DFT results

| Formula | Symmetry | Case | Theory | Remark | Result |
|---|---|---|---|---|---|
| nitrogen substituting for oxygen near the interface of amorphous Al2O3 on amorphous InGaZn4O7 | - | z = 0.0 Å into a-Al2O3 (z = 0 at interface 1), bonding neighbors: 2 Al, 2 Zn | HISS | one site in one model; a metastable level in HSE06; not converged with the cell's size; the same calculation in HSE06 missed its lab check | transition level above valence band of amorphous InGaZn4O7 (+1/0) 2.10 eV |
| Mg at the (11-24)[1-100] symmetric tilt grain boundary in hcp Ru | - | one solute atom per 0.65 nm² | RPBE | only its sign in r2SCAN was checked against measurements | Rice-Wang change in the work of separation per solute atom (negative if embrittling) (solute at its most stable site on either fracture surface) -1.30 eV |
| β-Si3N4(0001) with 6.0 NH2 and 6.0 NH per nm² | - | band of the bend of NH bonded to two Si (2 modes per cell) at the reacting site before the step Ru(dmbd)(CO)3 → Ru(dmbd)(CO)2* + CO (dmbd = 2,3-dimethylbutadiene), 1.5 nm² cell | r²SCAN+rVV10 | such values missed their lab check in r2SCAN+rVV10 | harmonic wavenumber of the band's lowest mode 1210 cm-1; harmonic wavenumber of the band's highest mode 1227 cm-1; harmonic wavenumber (as seen by a field normal to the surface) 1226 cm-1; harmonic wavenumber (as seen by a field parallel to the surface) 1215 cm-1 |
| orthorhombic disilicon dinitride oxide (Si2N2O) | Cmc21 | P–P complex (P(Si)–P(Si)), charge +1, spin 1/2, about C1 symmetry, nucleus: O with 1 P at 1.50 Å, 2.22 Å from the atom with the most spin | DD-PBE0 on HSE06 geometries | this charge is never the stable one | isotropic ¹⁷O hyperfine coupling a -236 MHz; axial ¹⁷O hyperfine coupling b (A∥ = a + 2b) -24.4 MHz; quadrupole coupling eQVzz/h of ¹⁷O -5.06 MHz; net spin on the atom (in its Voronoi cell) 0.170 electrons |
| a-InGaO (In:Ga = 3:1) | - | In atom (neighbours O at 1.99, 2.01, 2.08 and 2.13 Å; nearest metal Ga at 3.14 Å; 2.59 Å from the defect) at interstitial H (charge +1; as a hydroxyl; nearest metals Ga at 2.5 Å, In at 2.6 Å, In at 2.9 Å, In at 3.0 Å and In at 3.1 Å) | HSE06 on r²SCAN geometries | such values missed their lab check, which had only other elements; a learned potential made the glass | quadrupole coupling C_Q of ¹¹⁵In -256 MHz; field-gradient asymmetry η 0.78 |
| B4 zinc monoxide | - | O-site C, net spin moment: 0 μB for charge +4, 1 μB for charge +3 | HSE06 | the same atoms are lower as another defect; one charge is never the lowest (negative U); an unsure charge correction; such energies were too low in their lab check | vertical photoionization energy (electron release from charge +3) 2.39 eV; vertical emission energy if radiative (hole capture at charge +3) 0.15 eV |
| shorted FeCAP made of (001)-oriented Pca21 Hf0.5Zr0.5O2 and (100)-oriented, oxygen-terminated IrO2 electrodes | - | 8 cation planes thick, ordered alloy, rutile IrO2 strained to fit the film, abrupt single-domain model, polarization counted from cubic fluorite, with 1/2 O removed and 1/2 F added for each outermost cation at its top interface, polarized toward the top interface | LDA on r²SCAN+rVV10 geometries | not checked against measurements; an electrode reconstructed; the film became distorted at an interface; the reference film became distorted at an interface | shift of the top interface's electron barrier from the stoichiometric interface's 0.12 eV |
| a-SiC:H with 42 at.% H (modeled as Si40C44H60) | - | reaction Si-CH3 + H2S → Si-SH + CH4 of one molecule with one Si-CH3 bond, at a representative 1.88 Å Si–C bond, with the attacked Si coordinated by 4 C, and the leaving C by 3 H and 1 Si at 106°, 108° and 120° to that bond | r²SCAN+rVV10 | the glass is a bond-switching model | zero-point correction to the energy of the molecule beside the bond before it reacts (relative to the free gas and the empty glass) 0.11 eV; zero-point correction to the transition-state energy (relative to the free gas and the empty glass) 0.09 eV; zero-point correction to the reaction energy (from the free gas and the empty glass, with the by-product removed to the gas) 0.06 eV |
| Ge(111), with one H on each top Ge atom | - | etch step (*Ge)GeH2F → *GeF + GeH2(g) (GeH2 leaving), 1.25 nm² cell | r²SCAN+rVV10 | - | change in the cell's outward dipole (after the step, with any gaseous product gone, from the surface before the step) -0.12 e Å |
| the aqueous reaction HOCl + SiH(GeH3)3 → HCl + SiH(GeH3)2(OGeH3) | - | undissociated molecules at 1 mol/L in pure water, no explicit solvent | r²SCAN-D4/SMD//B3LYP-D4 | checked against only a few measurements | Gibbs energy of reaction at 25 °C -316.1 kJ/mol |
| monoclinic HfO2 | P21/c | F on O's site, threefold O site, charge +1 | HSE06 (partly with r²SCAN force constants) + T-matrix | not checked against measurements; the defect's scattering is probably a little low; a charged defect's resonance can depend on the cell's size; the host's anharmonic force constants fit less well than usual | lowest resonant phonon-scattering frequency (sharp or broad, from the scattering phase shifts) 6.7 THz |
| a-GaZnO (Ga:Zn = 1:2) | - | Zn atom (bonded to 4 O at 1.95 to 2.05 Å), sample 4, generated by quenching, no defect introduced | HSE06 on r²SCAN geometries | such values missed their lab check; a learned potential made the glass | quadrupole coupling C_Q of ⁶⁷Zn 25.3 MHz |
| the reaction MoO2Br2* → MoO2Br* + Br* on Si-terminated Mo3Si(110) precovered with 17.7 Mo per nm² | - | 1.35 nm² cell | harmonic transition-state theory on RPBE//rev-vdW-DF2 | it may split as it lands; may be too fast, as any rise to the separated fragments isn't counted | log10 of the forward rate constant in s⁻¹ (200 °C) 12.3; log10 of the forward rate constant in s⁻¹ (300 °C) 12.3; log10 of the forward rate constant in s⁻¹ (400 °C) 12.3 |
| zinc-blende GaP | F-43m | K on Ga's site | r²SCAN with HSE06 band edges | not converged with the cell's size | transition level above valence band (0/-1) 0.80 eV; transition level below conduction band (0/-1) 1.46 eV |
| N_O in amorphous Ga-Zn oxide (Ga:Zn = 2:1) | - | 3-fold O site, pre-defect distances 1.80/1.84 Å to Ga and 2.13 Å to Zn | HSE06 (relaxed in HSE06) | a learned potential made the glass; not checked against measurements, and a related check on crystals missed; one site in one model; includes a lasting rearrangement of the glass | effective correlation energy U 0.03 eV |
| Ce_Mg-doped MgZnO2 (Pmc21) at 12.5% site fraction, 2.6×10²¹ Ce/cm³ | - | non-SOC calculation, ordered alloy host at its undoped r2SCAN lattice constants, periodic neutral impurity array | r2SCAN | the same calculation in HSE06 missed its lab check | rise of the absorption edge (undoped host with as many electrons in rigid bands) 1.588 eV; optical effective mass (undoped host with as many electrons in rigid bands) 0.601 m_e; unscreened plasma energy (undoped host with as many electrons in rigid bands) 2.46 eV |
| Q³ α-cristobalite SiO2(101) surface (4.9 SiOH nm⁻²) | - | band of the O-H stretch of weakly hydrogen-bonded OH bonded to Si (the lower in wavenumber of 2 such; one mode per cell) at the reacting site before the step O-H* + RuCp2 → O-Ru(C5H5)* + CpH, 1.6 nm² surface cell | r²SCAN+rVV10 | such values missed their lab check in r2SCAN+rVV10 | harmonic wavenumber 3697 cm-1; harmonic wavenumber with D in place of H 2693 cm-1 |
| orthorhombic hafnium disilicide (HfSi2) | Cmcm | isolated 1.18 nm thick (110) slab, 20 atomic layers, symmetric Si termination, as-cut d_12 = 0.38 Å to the subsurface Si layer, T = 300 K, I ∥ [001] | PBEsol on rescaled r²SCAN geometries | not checked against measurements | ballistic conductance per width 4.52 G₀/nm; ballistic conductance per cross-sectional area 0.298 ×10¹⁵ S/m²; ratio to the bulk's ballistic conductance per area 0.706; ratio to the bulk's conductivity (at the same constant relaxation time) 0.380 |
| rutile (titanium(IV) oxide) | - | Ti-site Cr, net spin moment: 2 μB for charge 0, 3 μB for charge -1 | DD-r²SCAN | depends on the cell's size; the host also self-traps holes; such values missed their lab check | vertical emission energy if radiative (hole capture at charge -1) 0.13 eV; vertical photoionization energy (hole release from charge 0) 2.08 eV |
| a-InGaO (In:Ga = 2:1) | - | Ga atom (with a share of the trapped electrons; neighbours O at 1.90, 1.97 and 1.97 Å; nearest metal In at 3.06 Å; 1.5 Å from the defect) at an O vacancy (charge 0; the missing O was bonded to 2 In and 1 Ga; nearest metals Ga at 1.5 Å, In at 1.9 Å, In at 2.4 Å, In at 3.2 Å and Ga at 3.3 Å) | LAK ΔSCF on r²SCAN geometries | not checked against measurements; a learned potential made the glass | core-level Ga 2p binding-energy shift (relative to its element's mean in the defect-free film) -0.38 eV |
| bare Rh(111) | - | band of the skeletal bend at C bonded to Ni, O and Rh (mixed with the antisymmetric Ni-C stretch of C bonded to Ni, O and Rh; the lower in wavenumber of 2 such; one mode per cell) at the reacting site after the step Ni(CO)4 → Ni(CO)3* + CO*, 1.0 nm² cell | r²SCAN+rVV10 | not checked against measurements; the product may have lower forms | infrared intensity (per cell, field normal to the surface) 0.0 km/mol |
| zincblende carborundum | - | Ta interstitial defect, in the lowest-energy configuration along its migration path | PBEsol | not checked against measurements | relaxation volume (charge +4, Fermi level at the valence band top) 17.3 Å³; relaxation volume (charge +4, Fermi level at the conduction band bottom) 14.8 Å³ |
| Si dangling bond (backed by two Si and one O) with added CH3 near the interface of SiO2 on Si0.75Ge0.25(001) strained to Si | - | in the Si0.75Ge0.25, 0.8 Å away from interface 2 | HSE06 | one site in one model; shallow levels aren't counted; a lower structure may be missing; its depth differs with its charge | stable charge across the gap of Si0.75Ge0.25 0.00 e |
| alpha-tungsten monoboride | I41/amd | - | RPBE | not checked against measurements | Fermi surface area summed over both spins 28.7 Å⁻²; mean Fermi velocity 6.85 ×10⁵ m/s; density of states at the Fermi level 0.307 states/(eV atom) |
| cubic columbium carbide (NbC) | Fm-3m | Zr diffusion by exchange with a vacancy, substituting for Nb, as a complex with a vacant Nb site | PBEsol on r²SCAN geometries | the same calculation in r2SCAN missed its lab check; the ideal crystal is unstable in this method | activation energy of diffusion at a fixed vacancy concentration 5.33 eV |
| interstitial hydrogen close to the interface between Si3N4 and GaN(1-100) | - | depth 2.2 Å in GaN from interface 2, N-bonded (1) at charge +1, Ga-bonded (3) at charge -1 | HSE06 | one site in one model; shallow levels aren't counted; its rebonding leaves an atom further out short of a bond | stable charge with the Fermi level at the VBM of GaN 1 e; stable charge with the Fermi level at the CBM of GaN -1 e |
| surface dissociation step C2H4(ad) → 2 CH2(ad) on HfN(100), Hf/N termination | - | - | rev-vdW-DF2 | this method missed its lab check | activation barrier from the adsorbed reactant 1.60 eV; energy of the transition state relative to the gas-phase reactant 0.62 eV |
| one Xe atom on free-standing monolayer h-BN with a 16-atom hole (four rings, fused as in pyrene) whose 10 rim atoms each carry one H | - | TS for traversing the defect, its two faces distinct once relaxed, one named upper by convention | r²SCAN+rVV10 | - | height above the sheet's mid-plane 0.01 Å; lateral distance from the defect's centre 0.53 Å; Bader charge of Xe 0.03 e; shortest distance from the guest Xe to the sheet's H 2.95 Å; widening of the opening (mean in-plane move of the nearest atoms away from the guest) 0.01 Å; largest displacement of an atom of the sheet 0.11 Å |
| hafnium zirconate (HfZrO4) | Pc | F–Si complex (F(O)–Si(Hf)), polar orthorhombic phase, Hf and Zr in alternate (001) planes, charge 0, spin 1/2, on the O site with 2 Hf and 1 Zr at a mean 2.11 Å, about C1 symmetry, nucleus: O with 1 Si at 1.72 Å, 2 Zr at 2.28 to 2.30 Å and 1 Hf at 2.34 Å, 1.72 Å from the atom with the most spin | HSE06 | this charge is never the stable one | isotropic ¹⁷O hyperfine coupling a -59.2 MHz; axial ¹⁷O hyperfine coupling b (A∥ = a + 2b) -7.94 MHz; quadrupole coupling eQVzz/h of ¹⁷O -2.95 MHz; field-gradient asymmetry η 0.64; net spin on the atom (in its Voronoi cell) 0.053 electrons; net s spin on the atom (in its PAW sphere) 0.007 electrons |
| Ga2O3 (amorphous) | - | O atom (bonded to 3 Ga; 2.66 Å from the defect) at interstitial H (charge -1; as a hydroxyl; nearest metals Ga at 2.4 Å, Ga at 2.5 Å, Ga at 2.6 Å, Ga at 2.6 Å and Ga at 2.9 Å) | r2SCAN | such values missed their lab check; a learned potential made the glass; metals trap two of the electrons; includes a lasting rearrangement of the glass | quadrupole coupling C_Q of ¹⁷O 6.09 MHz; field-gradient asymmetry η 0.21 |
| gaseous Cu(nacnac)(NCMe)⁻ | - | doublet, anion of: (acetonitrile)(N,N'-dimethyl-2,4-pentanediiminato)copper | ωB97X-D3(BJ) | the ion is at best metastable | Hirshfeld charge on the Cu atom 0.30 e; Hirshfeld charge on the N,N'-dimethyl-2,4-pentanediiminato ligand -0.64 e; Hirshfeld charge on the acetonitrile ligand -0.66 e; Hirshfeld spin population on the Cu atom 0.10; Hirshfeld spin population on the N,N'-dimethyl-2,4-pentanediiminato ligand 0.03; Hirshfeld spin population on the acetonitrile ligand 0.86 |
| tetragonal lanthanum disilicide (LaSi2) | I41/amd | La lattice sites left vacant at random, La-site fraction 19%, overall site fraction 6.2/100 | PBEsol | from only two cells | root-mean-square displacement of the atoms from their lattice sites 0.09 Å; largest principal strain against the perfect crystal at equal volume (in any cell, uncertain by up to 2 points) 1.3 % |